First-principles data

- a-SiO2 surface, OH coverage 4.1 nm⁻², etch step (*O)3SiF + HF(g) + H2O(g) → (*O)2SiF2 + *OH + H2O(g) (HF breaking the Si-O back bond, with H2O as the proton's relay), site with one Si atom initially bonded to one F (1.58 Å) and three O (1.60, 1.61, 1.63 Å), 1.45 nm² surface cell: RPBE//r²SCAN+rVV10 (remark: r2SCAN+rVV10 missed its lab check on barriers; one patch of a glass that a learned potential made; one site of one small amorphous model; the reference surface relaxed to a lower form; the surface is metastable, as it has a lower form) activation energy E_a, referenced to the adsorbed state 0.96 eV, E_TS relative to the separated reactants 0.53 eV, activation energy of the reverse reaction, measured from the adsorbed products 2.02 eV
- dimer-reconstructed Si(100)-(2×1) surface with each dimer atom capped by one H, etch step (*Ge)2(*SiH)SiF + HF(g) → (*Ge)2SiF2 + *SiH2 (HF breaking the Si-Si dimer bond; Ge in place of two of the site's Si neighbours), 1.18 nm^2 surface supercell: ωB97M-V//r²SCAN+rVV10 with a CCSD(T) cluster correction (remark: r2SCAN+rVV10 missed its lab check on barriers) activation energy E_a, referenced to the adsorbed state 1.76 eV, E_TS relative to the separated reactants 1.42 eV, E_a,rev 2.99 eV